With SCAN+rVV10, we obtain for Ga2AlBN4 [P-42m] a volume of 9.6 Å³ per atom.
Calculations on Ba3Ga2O6 [I4/mmm] with DFT (LDA) yield a mean electron mass of 0.37 electron masses.
Calculations on La3YSc4Sb4 [I4mm] with DFT-r2SCAN yield a density of states within about 0.4 eV of the Fermi level of 0.973 states/eV per atom, a highest zone-centre vibration of the computed cell of 237.5 cm⁻¹ and an energy of mixing from YScSb and LaScSb in the P4/nmm structure of 12.87 meV/atom.
With DD-r²SCANH, we obtain for rock-salt magnesium selenide (+1.2% uniaxial strain along [001]) a calculated band gap of 3.29 eV. As measured, unstrained MgSe (zinc blende, F-43m) has a band gap of 4.05 eV (300 K).
With DFT-HSE06, we obtain for ScSbS2 [P1] a calculated smallest direct gap of 1.896 eV and a hole mass (harmonic mean over directions) of 0.433 m_e.
With DFT-HSE06, we obtain for AgAuAl2S4 [I-4] a density of 4.783 g/cm³, a mean distance to the nearest neighbour of 2.334 Å, a lattice constant a of 5.677 Å, a lattice constant c of 10.49 Å, a mean distance from Ag to its 4 nearest neighbours of 2.563 Å and a mean distance from Au to its 4 nearest neighbours of 2.536 Å.
With DFT-PBEsol, we obtain for K2FCl [R-3m] a bulk modulus of 24 GPa.
Calculations on VMoAs2 [P-3m1] with LAK yield a volume of 15.9 Å³ per atom.